First-principles data

compound & system & theory & lowest optic mode frequency at the Brillouin-zone centre [1/cm] \\
\hline
solid Sn3(Me)6S3 & molecular solid crystallizing in P21/c, primitive cell containing 8 formula units & rev-vdW-DF2 & 1 \\